Calculated properties

According to HISS, In-site Si (site 1 of 8) in In₄P₃As [Pm] (1 of 16 replaced) (remark: doubtful) has a calculated width of the largest electronic gap close to EF of 1.093 eV, a net μ_spin per cell of 0.250 μB and a maximum site-projected spin moment of 0.034 μB.